Calculated properties

1. gaseous Cu(nacnac)(C2H4)⁻, doublet, rearranged, anion of: (N,N'-dimethyl-2,4-pentanediiminato)(ethylene)copper: ωB97X-D3(BJ) (remark: the ion is at best metastable) net Hirshfeld charge on the Cu atom 0.25 e, Hirshfeld atomic spin population of copper 0.02
2. gaseous Cu(acac)(thf)⁻, doublet, in loosely held pieces, anion of: (acetylacetonato)(tetrahydrofuran)copper: ωB97X-D3(BJ) (remark: the ion is at best metastable) net Hirshfeld charge on the Cu atom -0.27 e, Hirshfeld atomic spin population of copper 0.90